We ran PBEsol on r²SCAN geometries on Ru on W's site in amorphous W39Si23N38 (mean over sites) (remark: not checked against measurements; a learned potential made the glass; some hops differ from the host atom's; sites were chosen for an easy hop of the host's atom) and found that its binding energy to a neighbouring W vacancy (positive if they attract) is -0.08 eV and its activation energy of the vacancy hop relative to W's own (barrier difference less binding) is -0.17 eV.